Calculated properties

Q: What does WC give for cubic Al12Ag3Au (space group No. 229)?
A: The density of states within about 0.4 eV of the Fermi level is 0.399 states/eV per atom.

Q: What does LAK give for a neutral missing Sc atom (site 1 of 2) in monoclinic ordered Sc0.75Al0.25N (space group No. 12) (supercell size: 32 atoms, reference: pure elements) (remark: doubtful: it includes the strain energy of another functional's geometry)?
A: The formation energy is 9.2 eV.

Task: estimate the PBEsol result for a (11-20)-oriented surface of trigonal ordered Hg0.25Zn0.75S (space group No. 156) (3.9 Å slab).
Answer: ionization energy 6.2 eV

Q: What does PBE give for Ge substituting for Sb (next to 4 In) in In4AlN2Sb3 (space group Cm) (1 in 9)?
A: The lattice constant a is 7.084 Å, the lattice constant b is 4.089 Å, the lattice constant c is 17.94 Å, the mean distance from the doped site to its 4 nearest neighbours is 2.660 Å and the change in volume per atom is -1.891 %.